DFT results

With r2SCAN ΔSCF on r2SCAN+rVV10 geometries, we obtain for a surface Ir atom (bonded to 9 Ir, and to S of the adsorbate; 0.1 Å above the adsorbate-free surface's top heavy atom) beside intact adsorbed H2S on bare Ir(111) surface (at a coverage of 0.98/nm²) (remark: at best metastable, as a reacted form is lower) a core-level Ir 4f7/2 binding energy (from the Fermi level, calibrated to one measured line) of 60.69 eV, a core-level Ir 4f7/2 binding-energy shift (relative to the substrate's own line) of -0.12 eV, an initial-state part of the Ir 4f7/2 shift (relative to the substrate's own line) of -0.28 eV and a final-state (screening) part of the Ir 4f7/2 shift (relative to the substrate's own line) of 0.16 eV.